Computed values

1. TiSi2 thermal ALD recipe (first pulse: Ti(CH3)Cl3, second pulse: Si2Cl6, third pulse: H2, substrate: Si-terminated C54-TiSi2(111)), doses: 10 Pa for 2 s then 100 Pa for 10 s then 100 Pa for 10 s, with 5 s purges: a mean-field microkinetic model on optB88-vdW//rev-vdW-DF2 (worse than guessing on published processes) (remark: this model missed its lab check; the model has no sink for the precursor's carbon, so any that stays limits growth; saturation is unsure, as dense layers rebuild the surface; no growth of TiSi2, with solid C favoured; that may be false, as this functional puts deposition too far uphill; not yet steady) net Si growth per cycle (200 °C) -0.012 atoms/nm², net Ti growth per cycle (200 °C) 0.00 atoms/nm²
2. the gas-phase reaction GeH(NMe2)3 → Ge(NMe2)3 + H: ωB97M(2)//PBE0-D3(BJ) bond dissociation enthalpy at 298 K 338.5 kJ/mol
3. amorphous oxide with a metal composition of In:Ga:Zn = 4:2:3, O atom (bonded to 4 In at 2.09 to 2.28 Å), quenched, defect-free, sample ID 5: r2SCAN with semicore states (remark: such values missed their lab check; a learned potential made the glass) quadrupole coupling C_Q of ¹⁷O -2.53 MHz
4. diamond cubic Si, complex formed by a substitutional arsenic atom and a substitutional platinum atom, charge -1, spin 1, about C3v symmetry, nucleus: Pt with 3 Si at 2.31 Å and 1 As at 2.42 Å, part of the defect and with the most spin: DD-PBE0 on HSE06 geometries (remark: the ground state is unsure; sensitive to the k-mesh) net spin on the atom (in its Voronoi cell) 0.428 electrons
5. amorphous Si3N4 with 4.3 NH2 and 4.3 NH per nm², carrying the product of N-H* + MoO2Br2 → N-MoO2Br* + HBr, reaction MoO2Br* + H2 → MoHOBr(OH)*, 1.16 nm² cell, gas at 10 Pa: transition-state theory on rev-vdW-DF2//r2SCAN+rVV10 (remark: not checked against measurements; a lower path may exist; its edge-sharing tetrahedra may be unusually reactive; one patch of a glass that a learned potential made; the precursor's own reaction is doubtful; the slab has a lower form; with estimated vibrations) log10 of the rate constant of the reaction from the adsorbed state in s⁻¹ (250 °C) -9.1
6. 4H-SiC, complex formed by substitutional nitrogen on the carbon site and hydrogen at an interstitial site, 4H polytype, charge 0, Cs symmetry, atom: the defect's H, with 3 Si as neighbours: r2SCAN meta-GGA on-site force constant (stiffest axis, with all other atoms held) 11.0 eV/Å², on-site force constant (middle axis, with all other atoms held) 8.19 eV/Å², on-site force constant (softest axis, with all other atoms held) 6.27 eV/Å², harmonic zero-point energy with H less that with D 81 meV
7. cubic C (space group No. 227), manganese at an interstitial site: r2SCAN meta-GGA (remark: a lower state may be missing) local moment on the Mn atom (charge -2, in its PAW sphere) 0.56 μB
8. reaction Ru(chd)* → Ru* + chd* on Ru(10-15), chd: 1,3-cyclohexadiene: harmonic transition-state theory on r2SCAN+rVV10//rev-vdW-DF2 (remark: the same calculation in rev-vdW-DF2 missed its lab check on barriers) log10 of the forward rate constant in s⁻¹ (200 °C) 6.2, log10 of the forward rate constant in s⁻¹ (300 °C) 7.4, log10 of the forward rate constant in s⁻¹ (400 °C) 8.3, log10 of the backward rate constant in s⁻¹ (300 °C, per site at unit coverages) 7.8